Calculated properties

Crystal & Symmetry & measured & Functional & Remark & Result \\
\hline
double perovskite Sr$_2$CuIrO$_6$ & - & - & r2SCAN meta-GGA & - & maximum local magnetic moment 1.12 μB; magnitude of the spin polarisation of the Fermi-level density of states 0.0 % \\
EuNb$_4$S$_5$ & P-6m2, hexagonal & - & r2SCAN meta-GGA & the magnetic order is undecided & maximum local magnetic moment 7.04 μB; net magnetization 0.53 T; magnitude of the spin polarisation of the Fermi-level density of states 13 %; ferromagnetic stabilization energy relative to the lowest competing magnetic order 0.0 meV per magnetic atom \\
U4Co7Si6 & Im-3m & - & r2SCAN meta-GGA & - & formation energy per atom -0.40 eV per atom \\
LaSc3 & P63/mmc & - & GGA-PBE & - & magnetic moment per atom 0.00 Bohr magnetons per atom \\
ThVS$_3$ & Pnma, orthorhombic & - & a study of an altermagnet's splitting in HSE06 (with r2SCAN's k-mesh correction) & - & average altermagnetic spin splitting (HSE06) 0.021 eV \\
AgI & P4$_2$/mmc, tetragonal & AgI (wurtzite, P63mc): band gap 2.8 eV (300 K) & r2SCAN meta-GGA & - & theoretical band-gap energy 1.15 eV \\
Ag$_2$SnBr$_6$ & R-3, rhombohedral & - & vdW-DF3-opt2 & - & formation energy per atom -0.50 eV per atom \\
Se & Pm-3m & Se (phase not stated): density 4.79 g/cm³ (one of several solid forms) & r2SCAN+D3 & - & density 5.99 g cm⁻³ \\